DFT results

Compound, Space group, Functional, Result
RuHfSr2O6, "Fm-3m, #225", DFT (r2SCAN), absorptive part of the interband relative permittivity at 0.5 eV 1.2; absorptive part of the interband relative permittivity at 0.75 eV 0.27; absorptive part of the interband relative permittivity at 1 eV 0.06; absorptive part of the interband relative permittivity at 1.25 eV 0.01; absorptive part of the interband relative permittivity at 1.5 eV 0.00; absorptive part of the interband relative permittivity at 2 eV 0.00
AuPdMg4La2, "Amm2, #38", DFT (r2SCAN), absorptive part of the interband relative permittivity at 3 eV 7.2; absorptive part of the interband relative permittivity at 5 eV 5.3
LaSr2Sb2, "P-3m1, #164", r2SCAN+rVV10, absorptive part of the interband relative permittivity at 0.5 eV 9.0; absorptive part of the interband relative permittivity at 0.75 eV 6.3; absorptive part of the interband relative permittivity at 1 eV 4.9; absorptive part of the interband relative permittivity at 1.25 eV 3.2; absorptive part of the interband relative permittivity at 1.5 eV 2.1; absorptive part of the interband relative permittivity at 2 eV 8.0
Mo2Ca2Si2C, "C2/m, #12", DFT (r2SCAN), absorptive part of the interband relative permittivity at 3 eV 13; absorptive part of the interband relative permittivity at 5 eV 7.0
Cs2Yb2AsP, P4mm, r2SCAN+rVV10, absorptive part of the interband relative permittivity at 0.5 eV 2.3; absorptive part of the interband relative permittivity at 0.75 eV 5.2; absorptive part of the interband relative permittivity at 1 eV 7.1; absorptive part of the interband relative permittivity at 1.25 eV 3.7; absorptive part of the interband relative permittivity at 1.5 eV 3.0; absorptive part of the interband relative permittivity at 2 eV 1.0
Rh2Al8Ge, C2/m, DFT (r2SCAN), absorptive part of the interband relative permittivity at 3 eV 25; absorptive part of the interband relative permittivity at 5 eV 9.5
Ga5Cu3Y2, "P-4m2, #115", DFT (r2SCAN), absorptive part of the interband relative permittivity at 0.5 eV 57; absorptive part of the interband relative permittivity at 0.75 eV 35; absorptive part of the interband relative permittivity at 1 eV 22; absorptive part of the interband relative permittivity at 1.25 eV 16; absorptive part of the interband relative permittivity at 1.5 eV 15; absorptive part of the interband relative permittivity at 2 eV 16
GaZnIrSr, "R3m, #160", DFT (r2SCAN), absorptive part of the interband relative permittivity at 3 eV 6.1; absorptive part of the interband relative permittivity at 5 eV 5.1
Sc4InSnC2, P-6m2, DFT (r2SCAN), absorptive part of the interband relative permittivity at 3 eV 9.2; absorptive part of the interband relative permittivity at 5 eV 8.2
Pt2Pd8Ge, "C2/m, #12", DFT (r2SCAN), absorptive part of the interband relative permittivity at 0.5 eV 161; absorptive part of the interband relative permittivity at 0.75 eV 91; absorptive part of the interband relative permittivity at 1 eV 60; absorptive part of the interband relative permittivity at 1.25 eV 42; absorptive part of the interband relative permittivity at 1.5 eV 32; absorptive part of the interband relative permittivity at 2 eV 19
GaNi2, "P-3m1, #164", DFT (r2SCAN), absorptive part of the interband relative permittivity at 0.5 eV 90; absorptive part of the interband relative permittivity at 0.75 eV 47; absorptive part of the interband relative permittivity at 1 eV 32; absorptive part of the interband relative permittivity at 1.25 eV 23; absorptive part of the interband relative permittivity at 1.5 eV 21; absorptive part of the interband relative permittivity at 2 eV 14
VMnRuGa, F-43m, DFT (r2SCAN), absorptive part of the interband relative permittivity at 3 eV 21; absorptive part of the interband relative permittivity at 5 eV 11